First-principles data

| Crystal | System | Theory | Remark | Cu 2p3/2 core-level binding energy relative to E_F (calibrated against one experimental peak) [eV] | E_B(Cu 2p3/2) − E_B(substrate Cu 2p3/2) [eV] |
|---|---|---|---|---|---|
| bare Cu(100) surface | surface Cu atom (bonded to 8 Cu, and to N of the adsorbate; 0.1 Å above the adsorbate-free surface's top heavy atom; one of 3 alike) beside intact adsorbed N2O, coverage 0.99 × 10¹⁴ cm⁻² | PBEsol ΔSCF on r2SCAN+rVV10 geometries | at best metastable, as a reacted form is lower | 932.46 | -0.35 |